First-principles data

* wurtzite ZnO (space group P63mc), vanadium (V, which isn't a vacancy) on Zn's site, charge +1, spin 1, about C3v symmetry, nucleus: Zn with 4 O at 1.95 to 2.04 Å, 3.22 Å from the atom with the most spin, mean of 3 alike: PBEsol on HSE06 geometries (remark: the isotropic part lacks core polarization) ⁶⁷Zn Fermi contact parameter a 5.09 MHz, Zn-67 anisotropic HFCC A_dip (A∥ = A_iso + 2A_dip) 0.19 MHz